{"compound": "C18H24CdN10O6", "space_group": "P-1, #2", "method": "HSE06", "calculated band-gap energy [eV]": 4.65}